Calculated properties

BeGeAs2(11-20) [R3m], 9.7 Å film
functional: PET-OMat-S (machine-learned potential)
γ_surf: 0.71 J/m^2

Co3Ti3Ge2Si [P3], Ga_Ge defect (next to 6 Co and 3 Ti), 1 in 6
functional: DFT-r2SCAN
density of states N(E) averaged over approximately EF ± 0.4 eV: 0.668 states/eV per atom

Si3Ge2C3 [Cmm2], P_Si defect (next to 3 C and 1 Si), 8.33% P
functional: DFT-PBE
unit-cell parameter a: 6.684 Å
unit-cell parameter b: 6.789 Å
unit-cell edge length c: 4.779 Å
avg. dopant–NN distance (4 neighbors): 1.968 Å
lattice volume change on a per-atom basis: -0.556 %

c-sodium thioantimonate
functional: DFT-PBE
mean electronic dielectric constant ε∞: 4.733
polarization-averaged long-wavelength refractive index: 2.176
Δn (ne − no): 0.000

palladium diselenide (PdSe2) [Pa-3], (001) surface plane, 9.4 Å film
functional: DFT-PBEsol
remark: doubtful
density of states N(E) averaged over approximately EF ± 0.2 eV: 0.440 states/eV per atom

ordered InTe0.5Se0.5 [R3m]
functional: r²SCAN+D3(BJ)
mean atomic volume: 32.6 Å³ per atom

NbTaO5 [Pm], neutral Ta_i defect, 28-atom cell
functional: DFT-PBE
remark: doubtful: the moment doesn't fit the electron count, so bands are partly filled on this k-mesh
total spin moment per cell: 0.852 μ_B
largest local magnetic moment (spin contribution): 0.143 μ_B

MoSeTe [Cm], freestanding sheet, 1 layer
functional: DFT-r2SCAN
mh* (harmonic average over directions): 0.771 m0

AlInSc2O6 [R3], neutral v_Al defect, 40-atom cell, from the pure elements
functional: DFT (LDA)
remark: doubtful: it includes the strain energy of another functional's geometry
E_form: 13.06 eV

ordered Zr0.2Ti0.8N [Immm], O_N defect (site 1 of 3), 20% O
functional: DFT (LDA)
density of states N(E) averaged over approximately EF ± 0.4 eV: 0.487 states/eV per atom

LaKSiCO6 [Pmn21]
functional: DFT-PBEsol
mean atomic volume: 14.7 Å³ per atom

WC-type molybdenum mononitride(11-20), 7.1 Å film
functional: DFT-PBEsol
vacuum work function: 4.39 eV
experiment: MoN (phase not stated): work function 5.33 eV (capacitor top electrode material)

CdAu3(111) [Pm-3m], 9.7 Å film
functional: WC
remark: doubtful: it includes the strain energy of another functional's geometry
γ_surf: 0.93 J/m^2

TaTiC2(110) [P4/mmm], 13.3 Å film
functional: PET-OMat-S (machine-learned potential)
γ_surf: 1.38 J/m^2

AgIrRu2(110) [Pmmm], 6.7 Å film
functional: DFT-PBE
γ_surf: 1.80 J/m^2

TaSiC2 [P3m1]
functional: DFT-PBEsol
density of states N(E) averaged over approximately EF ± 0.4 eV: 0.404 states/eV per atom
shear modulus (VRH average): 100.4 GPa
polycrystalline Young's modulus (Hill): 259.5 GPa
C11: 377.4 GPa
C12: 125.3 GPa
C13: 118.7 GPa

ordered SnS1.5Te0.5 [Ima2], Sb_Sn defect (next to 4 S and 2 Te), 1 in 8
functional: DFT-PBE
unit-cell parameter a: 7.864 Å
unit-cell parameter b: 10.84 Å
unit-cell edge length c: 7.557 Å
avg. dopant–NN distance (6 neighbors): 2.799 Å
lattice volume change on a per-atom basis: 0.047 %

SiGe [P-6m2], neutral Si vacancy (next to 1 Ge and 3 Si), 32-atom cell
functional: DFT-PBE
calculated energy gap between occupied and unoccupied states: 0.057 eV

PdPtK4 [R-3m]
functional: DFT-PBEsol
mh* (harmonic average over directions): 1.539 m0
shear modulus (VRH average): 6.91 GPa
polycrystalline Young's modulus (Hill): 17.88 GPa
C11: 23.27 GPa
C12: 9.41 GPa

Au2K2GeSe4, film with its surfaces parallel to the (010) planes, about 10 Å thick (on the ordered crystal's own axes), with Te for the outermost Se
functional: DFT-PBE
E_vac − E_CBM: 3.72 eV

ScYCaTe2Se2 [P2/m]
functional: DFT-HSE06
calculated bandgap: 1.30 eV

TaK2RbO8 [I-4]
functional: MACE-MPA-0 (machine-learned potential)
polycrystalline transverse sound velocity: 1.782 km/s
Debye temperature from elastic constants: 231.5 K

GaIn2P2As(010) [Imm2], 12.3 Å film
functional: HSE06@PBE
calculated bandgap: 1.51 eV

NiCoFe2(110) [P4/mmm], 6.2 Å film
functional: DFT (LDA)
density of states N(E) averaged over approximately EF ± 0.2 eV: 1.018 states/eV per atom
spin polarization ratio near the Fermi energy: -61.64 %
largest local magnetic moment (spin contribution): 2.887 μ_B